{"compound": "Rb3BiAs6Se12", "space_group": "P-3", "system": "same cell size and shape as K3BiAs6Se12", "method": "r²SCANh", "theoretical direct gap E_g,dir [eV]": 2.417}
{"compound": "TaNb6", "space_group": "I4/mmm", "system": "+2.4% (001) biaxial strain, out-of-plane dimension fixed", "method": "HSE06 hybrid DFT", "strain energy E_s [meV per atom]": 24.07, "mean in-plane stress (negative in compression) [GPa]": 8.654}
{"compound": "WTa2Al8", "space_group": "C2/m", "system": "uniaxial strain ∥ [001]: -3%, transverse dimensions constant", "method": "r2SCAN meta-GGA", "average nearest-neighbor distance [Å]": 2.647, "shortest Al–neighbor distance in the first coordination shell [Å]": 2.632, "d_max from Al to its first coordination shell [Å]": 2.909}
{"compound": "Ge7Si", "space_group": "P-4m2", "system": "+2% uniaxial strain along [100]", "method": "rev-vdW-DF2", "minimum optical phonon frequency ω_min at the Γ point (imaginary modes negative) [cm^-1]": 65.03}